Computed values

1. NiBiIn4 (space group P4/mmm): HSE06 mean atomic volume 25.4 Å^3/atom
2. Ga2BP3 (space group P3m1), -2.4% uniaxial strain along [0001]: HSE06 calculated direct gap Eg,dir 1.627 eV
3. Sr2PtZn (space group P4/mmm): PET-OMAD-S (machine-learned potential) (remark: without LO-TO splitting) maximum zone-center phonon frequency (no LO-TO splitting) 153 cm^-1
4. TiNiCuAl (space group F-43m), -1% biaxial strain in the (001) plane: EAM (force field) mean atomic volume 14.2 Å^3/atom
5. wurtzite-kesterite Ag2ZnSnS4, +1.5% biaxial strain in the (001) plane: HSE06 lowest zone-center optical phonon frequency (negative if imaginary) 38.87 cm^-1
6. TaHfWMo (space group P4mm): GGA-PBEsol direction-averaged ρλ 5.276 10⁻¹⁶ Ω m², (ρλ)_ab 5.124 10⁻¹⁶ Ω m², ρ0λ along c 5.608 10⁻¹⁶ Ω m², Poisson's ratio (Voigt–Reuss–Hill average) 0.384, longitudinal acoustic velocity (polycrystalline average) 4.225 km/s, vt (polycrystal) 1.831 km/s
7. NiCu3 (space group Pm-3m): GGA-PBEsol density of electronic states g(E) within roughly 0.2 eV on either side of the Fermi level 0.538 states/eV per atom, ⟨vF⟩ 4.310 10⁵ m/s
8. Si3C (space group R-3m): GFN1-xTB (tight binding) density of electronic states g(E) within roughly 0.2 eV on either side of the Fermi level 0.099 states/eV per atom
9. ZrCo2P2 (space group P-3m1), at 4.5 GPa: HSE06 lowest zone-center optical phonon frequency (negative if imaginary) 188.7 cm^-1
10. CaPdO3 (space group Cmcm): GGA-PBEsol average electron effective mass 0.97 m₀
11. W4Pd (space group Fmmm): HSE06 calculated energy band gap 0.00 eV
12. Ga2In2TeS3Se2 (space group P1): GGA-PBEsol mean atomic volume 26.2 Å^3/atom
13. MgScNO (space group P4/mmm): LAK formation energy from the elements -2.48 eV atom⁻¹
14. SnTe (space group R-3m): rVV10 lowest zone-center optical phonon frequency (negative if imaginary) 44.05 cm^-1
15. K2ScSbTe3S (space group Pm), -1.2% uniaxial strain along [001]: MACE-MPA-0 (machine-learned potential) mean atomic volume 32.1 Å^3/atom
16. Ca3CoC4 (space group C2/m), -1% biaxial strain in the (100) plane: PET-OMat-S (machine-learned potential) (remark: doubtful: it relaxed to a cell whose proportions differ from the given one's by over 8%) elastic strain energy 0.739 meV/atom, mean biaxial stress (tension positive) -0.821 GPa
17. ZnPbSn2P3Sb (space group P1), +0.5% biaxial strain in the (100) plane: GGA-PBEsol (remark: without LO-TO splitting) maximum zone-center phonon frequency (no LO-TO splitting) 328 cm^-1
18. TiNbRh2Pt2Zn2 (space group C222): r²SCAN formation energy from the elements -0.76 eV atom⁻¹
19. Mg3HgTe4 (space group P-43m): r²SCAN mean atomic volume 34.2 Å^3/atom
20. TaWMo2C4 (space group P3m1): PET-OMat-S (machine-learned potential) arithmetic mean of the Voigt and Reuss shear moduli 214.2 GPa, VRH-averaged elastic modulus E 530.0 GPa, elastic stiffness constant C11 599.4 GPa, elastic stiffness constant C12 185.5 GPa, elastic stiffness constant C13 174.3 GPa, elastic stiffness constant C33 778.1 GPa
21. MgZnO2 (space group Cmmm), +1% biaxial strain in the (001) plane: GGA-PBEsol elastic strain energy 0.708 meV/atom, mean biaxial stress (tension positive) 1.315 GPa
22. Ta2NbVS8 (space group Pmm2): rVV10 (remark: doubtful) net magnetization 0.15 μB/atom
23. K3TaSeTe3 (space group R3m): HSE06 calculated direct gap Eg,dir 2.053 eV, direction-averaged hole mass mh (harmonic mean) 0.706 m₀
24. BaAl2O4 (space group C2), -2.4% uniaxial strain along [001]: GGA-PBEsol elastic strain energy 2.857 meV/atom, stress along the uniaxial loading direction (positive for tension) -2.538 GPa
25. RbSrTlCl6 (space group P312), on the lattice of CsSrTlCl6: HISS calculated direct gap Eg,dir 4.311 eV
26. Ge2N2O (space group Cmc21): r²SCAN lowest zone-center optical phonon frequency (negative if imaginary) 143.8 cm^-1, lattice thermal conductivity (κxx + κyy + κzz)/3 at 300 K 42.80 W m-1 K-1, isotopically pure lattice thermal conductivity κ_pure at 300 K, averaged over x, y and z 45.10 W m-1 K-1
27. SrPb2Te3 (space group P-3m1): SCAN+rVV10 calculated energy band gap 1.38 eV
28. Cr3Si-type Nb3Sb: r²SCAN formation energy from the elements -0.36 eV atom⁻¹
29. Rb4SSe (space group P4/mmm), +0.5% biaxial strain in the (001) plane: vdW-DF-cx lowest zone-center optical phonon frequency (negative if imaginary) 48.38 cm^-1
30. Hf6NbCr2In3 (space group Cmmm): GGA-PBEsol longitudinal acoustic velocity (polycrystalline average) 4.158 km/s, vt (polycrystal) 2.204 km/s, elastic-constant Debye temperature TD 274.2 K
31. CsRb2MgCl5 (space group Immm), on the lattice of CsRb2MgBr5: r²SCAN mean nearest-neighbour (NN) spacing 2.876 angstrom, mean radius of the first coordination shell around the chlorine site 2.593 angstrom
32. HfTiIr2Zn2Ga2 (space group P-4m2): HSE06 calculated direct gap Eg,dir 0.791 eV